Computed values

Crystal, Symmetry, System, Method, Remark, Result
zinc-blende GaAs, -, "V_As-C_As, charge -1, spin 1/2, about C1 symmetry, nucleus: As with 4 Ga at 2.44 to 2.51 Å, 2.48 Å from the atom with the most spin", HSE06, this charge is never the stable one, quadrupole coupling eQVzz/h of ⁷⁵As 37.8 MHz; field-gradient asymmetry η 0.13; net spin on the atom (in its Voronoi cell) 0.062 electrons; net s spin on the atom (in its PAW sphere) 0.006 electrons; net p spin on the atom (in its PAW sphere) 0.024 electrons; net d spin on the atom (in its PAW sphere) 0.002 electrons
zinc-blende CdTe, -, "P_Te-Ag_Cd, in the q = +2 charge state", r2SCAN, "such values missed their lab check, which had only other elements", initial-state Te 3d binding-energy shift from the perfect crystal (mean over 2 atoms 3.3 Å from the defect's centre) 1.08 eV; initial-state Te 3d binding-energy shift from the perfect crystal (one atom 4.1 Å from the defect's centre) 0.15 eV; initial-state Cd 3d binding-energy shift from the perfect crystal (one atom 4.2 Å from the defect's centre) 0.80 eV; initial-state Cd 3d binding-energy shift from the perfect crystal (mean over 2 atoms 4.4 Å from the defect's centre) 0.85 eV; initial-state Cd 3d binding-energy shift from the perfect crystal (one atom 4.6 Å from the defect's centre) 0.59 eV; initial-state Cd 3d binding-energy shift from the perfect crystal (mean over 2 atoms 4.9 Å from the defect's centre) 0.43 eV
cubic Y2O3, -, "Si_Y-N_O, defect charge +3, C1 point symmetry", HSE06 at r²SCAN's lattice, -, bond length N-O (at the defect) 1.375 Å; mean distance from Si to 3 O neighbours (for the defect's Si) 1.644 Å
isolated Hf adatom on Ir(100), -, -, RPBE, the same calculation in r2SCAN+rVV10 missed its lab check on barriers, hopping diffusion barrier in the easiest direction 1.186 eV; barrier for exchange with a surface atom 1.456 eV
amorphous Ga-Zn oxide (Ga:Zn = 2:1), -, "O atom (bonded to 3 Ga; 2.83 Å from the defect) at an O vacancy with one H 2.3 Å away (charge -1; as H on metal; the missing O was bonded to 2 Ga and 1 Zn; the metals nearest to the vacant site are Zn at 1.2 Å, Ga at 1.7 Å, Ga at 2.5 Å, Ga at 3.0 Å and Ga at 3.1 Å)", HSE06 on r²SCAN geometries, such values missed their lab check; a learned potential made the glass; metals trap two of the electrons, quadrupole coupling C_Q of ¹⁷O 6.81 MHz
a-In-Ga-Zn-O (In:Ga:Zn = 2:1:2) containing an H_i defect, -, "N = 5 sites, environment 1 In + 1 Zn, mean", HSE06, a learned potential made the glass; not checked against measurements; in r2SCAN it would probably ionise first at some sites, "lowest single-hop barrier (charge -1, H moves among the metals) 0.68 eV"
a-Ga-Zn-O (cation ratio Ga:Zn = 1:2), -, "O atom (bonded to 3 Ga; 2.55 Å from the defect) at interstitial H (charge -1; as H on metal; nearest metals Zn at 1.7 Å, Ga at 1.7 Å, Ga at 2.7 Å, Zn at 2.8 Å and Zn at 3.1 Å)", HSE06 on r²SCAN geometries, such values missed their lab check; a learned potential made the glass; usually not the lowest form at this charge, quadrupole coupling C_Q of ¹⁷O 5.66 MHz
intergranular diffusion of Cu along the Σ5 (210)[001] symmetrical tilt boundary in fcc Rh, -, -, PBEsol, the same calculation in r2SCAN missed its lab check, migration barrier of the pair of substitutional Cu and a vacancy on Rh sites (along [001]) 1.26 eV; migration barrier of the pair of substitutional Cu and a vacancy on Rh sites (along [1-20]) 1.61 eV; migration barrier of the Cu interstitial or interstitialcy (along [001]) 1.43 eV; migration barrier of the Cu interstitial or interstitialcy (along [1-20]) 1.94 eV
amorphous oxide with a metal composition of In:Ga:Zn = 2:3:1, -, "In atom (bonded to 6 O; 3.57 Å from the defect) at interstitial H (charge -1; as H on metal; nearest metals Ga at 1.5 Å, Ga at 2.5 Å, Ga at 2.7 Å, In at 2.9 Å and In at 3.2 Å)", r2SCAN, "not checked against measurements; a learned potential made the glass; usually not the lowest form at this charge; without the cell's charged background, about 0.2 eV higher per unit of positive charge; with the core hole its sign may differ", initial-state In 1s binding-energy shift (relative to its element's mean in the defect-free film) -0.27 eV; initial-state In 1s binding-energy shift (relative to the same atom without the defect) 0.01 eV
the reaction Hf(MeCp)2* + H* → Hf(MeCp)* + MeCpH* on Hf/N-terminated HfN(100), -, MeCpH: 1-methylcyclopentadiene, RPBE//rev-vdW-DF2, this method puts whole depositions too far uphill, reaction energy (each species adsorbed separately) 0.56 eV
the reaction SiH3CH3* → CH3* + SiH3* on Si-terminated IrSi(011) (axes b < a < c) precovered with 2.5 CH2CHCH2 per nm², -, 1.57 nm² cell, harmonic transition-state theory on RPBE//rev-vdW-DF2, "the reactant is unbound in this method, so this means little", log10 of the forward rate constant in s⁻¹ (200 °C) -16.6; log10 of the forward rate constant in s⁻¹ (300 °C) -11.7; log10 of the forward rate constant in s⁻¹ (400 °C) -8.3
monoclinic HfO2, -, "V_Hf-W_Hf, N↑ − N↓ equivalent to 0 μB at q = 0 and 1 μB at q = -1", DD-r²SCAN, one charge is never the lowest (negative U); such values missed their lab check, vertical emission energy if radiative (electron capture at charge 0) 1.58 eV
monoclinic ZrO2, P21/c, "Ca on Zr's site next to interstitial H, charge 0, spin 1/2, about C1 symmetry, nucleus: Ca with 1 H at 2.21 Å and 7 O at 2.22 to 2.50 Å, part of the defect, 2.5 Å from the atom with the most spin", HSE06, this charge is never the stable one; the isotropic part lacks core polarization, principal ⁴³Ca hyperfine value (smallest in size) 0.87 MHz; principal ⁴³Ca hyperfine value (middle in size) 0.91 MHz; principal ⁴³Ca hyperfine value (largest in size) -2.57 MHz
Hf2Si2O5N2 glass, -, "reaction Hf-O + HCl → Hf-Cl + H-O of one molecule with one Hf-O bond, lowest identified by screening such bonds", r²SCAN+rVV10, "barely checked against measurements; a learned potential made the glass; probably about 0.2 eV too low, to judge by coupled cluster on molecules; the search is unsure in glasses with a metal; the molecule may have easier ways to react; the attacked bond doesn't fully break", transition-state energy (relative to the free gas and the empty glass) 0.21 eV
isolated In adatom on Au(100), -, -, RPBE, the same calculation in r2SCAN+rVV10 missed its lab check on barriers, hopping diffusion barrier in the easiest direction 0.276 eV; barrier for exchange with a surface atom 0.199 eV
cubic Ta, No. 229, "random substitution of tantalum by copper, 12.0 defects per 100 lattice sites", PBEsol, -, density 16.4 g/cm³; volume change from the perfect crystal with as many sites (uncertain by 0.5 points or more) -3.6 %
hydroxylated (101) face of α-cristobalite SiO2 with 4.9 OH nm⁻² present as single silanols, -, "band of the O-H stretch of OH bonded to Si (one mode per cell) at the reacting site before the step O-MoOCl3* + H2O → O-MoOCl2(OH)* + HCl (earlier: MoOCl4 binds at O-H and loses Cl as HCl), A_cell = 1.6 nm²", PBEsol, not checked against measurements, "infrared intensity (per cell, field normal to the surface) 8.9 km/mol"
isolated calcium adatom on an unsupported 2H-WS2 monolayer, -, -, HSE06, "a carrier spreads over the cell; such sites, shapes and spins missed their lab check", "distance from the Ca atom to its nearest neighbour, S (charge 0) 2.81 Å; height of the Ca atom above the sheet's outer atomic plane (charge 0) 2.11 Å; Bader charge of the Ca atom (charge 0) 1.04 e"
reactant-side complex along the gas-phase abstraction path from W(CH3)6 + NH2 to W(CH2)(CH3)5 + NH3, -, doublet state, ωB97X-D3(BJ), -, C-H distance (bond that the reaction breaks) 1.10 Å; C-H Mayer bond order (bond that the reaction breaks) 0.95; N-H distance (bond that the reaction forms) 2.51 Å; N-H Mayer bond order (bond that the reaction forms) 0.00
a-In-Zn-O (cation ratio In:Zn = 2:1), -, "Zn atom (neighbours O at 1.97, 1.98 and 2.01 Å; H at 1.78 Å; nearest metal Zn at 3.00 Å; 1.78 Å from the defect) at an O vacancy with one H 2.7 Å away (charge -1; as H on metal; the missing O was bonded to 3 In and 1 Zn; the metals nearest to the vacant site are In at 1.5 Å, In at 2.1 Å, Zn at 2.2 Å, In at 2.4 Å and In at 3.7 Å)", HSE06 on r²SCAN geometries, "such values missed their lab check; a learned potential made the glass; it may ionize in a larger cell; metals trap two of the electrons, and in HSE06 such forms are almost never as stable as charge +1", quadrupole coupling C_Q of ⁶⁷Zn 23.4 MHz; field-gradient asymmetry η 0.45
the aqueous cleavage of the Si-N bond of SiF3-N(CH3)2 (a cluster model of SiCN) by HF2⁻, -, "3 further explicit waters, etchant at 1 mol/L, associative path", PBE0-D3(BJ)/SMD//B3LYP-D4, this method missed its lab check; the change with temperature is unreliable; ωB97M-V's Si-N barriers are far below those from measured etch rates, "log10 of the Eyring rate per bond in s⁻¹ (80 °C, 1 mol/L of etchant) 4.7"
interstitial indium near the interface between amorphous Al2O3 and the underlying amorphous InGaZn4O7, -, "in a-InGaZn4O7, 1.6 Å from interface 2, nearest neighbours 5 O (q = +3) and 4 O + 1 Zn (q = +1)", HSE06, one site in one model; one charge is only metastable; the glass itself may hold the carrier; includes a wider rearrangement of the stack; the defect moves or rebonds away from this site; not converged with the cell's size; its depth differs with its charge; this method missed its lab check; includes rebonding, mass-weighted displacement ΔQ between the charge states (+3/+1) 64.0 amu^½ Å
adatom of sulfur on the NiSi(010) surface terminated by a mixed nickel–silicon layer, -, "axes b < a < c, 1.7 S atoms/nm², most stable site", RPBE on rescaled rev-vdW-DF2 geometries, the same calculation in rev-vdW-DF2 missed its lab check on pure metals, "adsorption energy (S taken from gaseous H2S minus H2, negative if exothermic) -1.47 eV"
"hydroxylated α-Al2O3(0001), with 15.3 bridging OH per nm²", -, "C atom (in C2CoO2; bonded to O and Co; one of 2 alike) of the adsorbed product of the step O-H* + CoCp(CO)2 → O-Co(CO)2* + CpH, coverage 0.73 per nm²", PBEsol ΔSCF on r²SCAN+rVV10 geometries, "not checked against measurements; the product may have lower forms; less sure, as electrons probably drifted into a level that the hole pulls down", core-level C 1s binding-energy shift (relative to C bonded to O and Co in gaseous CoCp(CO)2) -1.57 eV